crystal; space group; case; theory; remark; electron effective mass m* [mₑ]
LiAl₂IO₆; R3, No. 146; -; DFT-r2SCAN; -; 0.75
LaCdPTe; R3̄m, No. 166; -; vdW-DF; -; 0.13
ScHOSe; P2₁/m, No. 11; -; DFT-PBEsol; -; 1.16
Al₄CO₄; Cmc2₁, No. 36; +1% [001] uniaxial strain; DFT-r2SCAN; -; 0.39
PbSnS₂; Amm2, No. 38; +2% biaxial strain in (001), no Poisson relaxation; TASK; doubtful: the k-points may have missed a band edge, or a crossing of bands; 0.24
K₂CuC₂O₆; Fdd2, No. 43; at a pressure of 6 GPa; DFT-PBEsol; doubtful; 8.78
LuGaB₂O₆; R3̄, No. 148; +3% biaxial strain in (0001), no Poisson relaxation; DFT-PBEsol; -; 0.55
Ca₄Bi₂O; I4/mmm, No. 139; -; HLE16; -; 0.30
C₃₄H₄₄; P1̄, No. 2; -; DFT (LDA); doubtful; 5.04
SrAg₂SiS₃Se; P1, No. 1; -; DFT-PBEsol; -; 0.24
CdZn₅S₆; R3, No. 146; +1.5% [112̄0] uniaxial strain; DFT-r2SCAN; -; 0.19
MgB₂O₄; I4/m, No. 87; -; DFT-r2SCAN; -; 0.62
H₆InGaN₂F₆; Cm, No. 8; (001) biaxial strain, ε = +2%; DFT (LDA); -; 0.56
KPF₆; R3̄, No. 148; shear strain of +5.4% between the [0001] and [112̄0] directions; DFT-HSE06; -; 0.59
InGa₂AlSb₄; P4̄2m, No. 111; -; HSEsol; doubtful; 0.06
InGa₄AlSb₆; Pmm2, No. 25; -; MS0; doubtful: the gap is so narrow that the bands may be inverted; 0.02
Rb2ZnSnTe4; I-42m; -1.5% uniaxial strain along [001], other dimensions held; DFT-HSE06; -; 0.34
KPtO₆I; P312, No. 149; -; DFT-r2SCAN; doubtful; 2.68
ScO₂; C2/m, No. 12; +2.4% biaxial strain in (001), no Poisson relaxation; DFT-HSE06; doubtful: the k-points may have missed a band edge, or a crossing of bands; 1.40
La₂Se₂HF; P6̄m2, No. 187; -; rSCAN; -; 0.43
HfO₂; Pbcn, No. 60; +1.5% [001] uniaxial strain; MS-PBEl; -; 0.98
GaAl₇P₂As₆; Pm, No. 6; +2% biaxial strain in (100), no Poisson relaxation; TASK; -; 0.27
Cd₅PbS₃Se₃; P3m1, No. 156; same cell size and shape as Cd₅HgS₃Se₃; r2SCAN+D3(BJ); -; 0.24
SrSnZr₂O₆; R3, No. 146; at a pressure of 4 GPa; MS-B86bl; -; 0.75